Calculated properties

LAK on r2SCAN geometries predicts that an O atom (bonded to 4 In; 2.92 Å from the defect) at interstitial H (charge -1; as H on metal; nearest metals In at 1.8 Å, In at 2.0 Å, In at 3.1 Å, In at 3.2 Å and In at 3.2 Å) in amorphous In2O3 (remark: such values missed their lab check; a learned potential made the glass; usually not the lowest form at this charge) has a ¹⁷O NMR quadrupolar coupling parameter C_Q of 1.67 MHz.
DFT-r2SCAN predicts that an O atom (bonded to 3 Ga at 1.85 to 1.89 Å) in a-GaZnO (Ga:Zn = 1:2) (pristine, quenched model 4) (remark: such values missed their lab check; a learned potential made the glass) has a ¹⁷O NMR quadrupolar coupling parameter C_Q of 5.80 MHz and an EFG asymmetry parameter η of 0.23.
DFT-r2SCAN gives an O atom (bonded to 1 Ga and 2 Zn; 3.00 Å from the defect) at an O vacancy holding one H (charge +1; as H on metal; the missing O was bonded to 2 Ga and 1 Zn; nearest metals Ga at 1.5 Å, Ga at 2.1 Å, Zn at 2.3 Å, Ga at 3.3 Å and Ga at 3.4 Å) in amorphous Ga-Zn oxide (Ga:Zn = 1:1) (remark: such values missed their lab check; a learned potential made the glass; the sign means little, as η is near 1) a ¹⁷O NMR quadrupolar coupling parameter C_Q of 4.29 MHz and an EFG asymmetry parameter η of 0.93.
DFT-r2SCAN gives an O atom (bonded to 1 In and 3 Zn; 2.94 Å from the defect) at an O vacancy with one H 4.2 Å away (charge -1; as H on metal; the missing O was bonded to 1 Ga and 3 Zn; the metals nearest to the vacant site are Zn at 1.4 Å, Zn at 1.4 Å, Zn at 1.6 Å, Zn at 3.4 Å and Zn at 3.4 Å) in amorphous InGaZnO_x (In/Ga/Zn molar ratio 1/3/6) (remark: such values missed their lab check; a learned potential made the glass; metals trap two of the electrons, and in HSE06 such forms are almost never as stable as charge +1) a ¹⁷O NMR quadrupolar coupling parameter C_Q of -1.76 MHz and an EFG asymmetry parameter η of 0.79.